When a sheet of LaZrBr2 is calculated with DFT (PBE), the unit-cell edge length a is 3.765 Å, the average nearest-neighbor distance ⟨d_NN⟩ is 2.934 Å, the thickness t measured between outermost atomic centres is 6.678 Å, the smallest first-neighbour distance of bromine is 2.820 Å and the longest Br bond length in the first coordination shell is 3.048 Å.
When cubic Sc4Al3Ru (Im-3m) is calculated with DFT (PBEsol), the unit-cell edge length a is 6.603 Å, the ρ_calc is 4.174 g cm⁻³ and the average nearest-neighbor distance ⟨d_NN⟩ is 2.859 Å.
We ran DFT (PBEsol) on trigonal PtSeTe (P3m1) (+2.4% axial strain in the [11-20] direction) and found that its unit-cell edge length a is 3.918 Å, its cell parameter along the c axis is 4.881 Å, its ρ_calc is 10.13 g cm⁻³, its average nearest-neighbor distance ⟨d_NN⟩ is 2.592 Å, its smallest first-neighbour distance of tellurium is 2.641 Å and its longest Te bond length in the first coordination shell is 2.659 Å.
We ran DFT-LDA on MnFe2Pt4Ni5 (Pmm2) and found that its unit-cell edge length a is 3.621 Å, its lattice constant b is 3.640 Å, its cell parameter along the c axis is 10.98 Å, its ρ_calc is 14.23 g cm⁻³ and its average nearest-neighbor distance ⟨d_NN⟩ is 2.539 Å.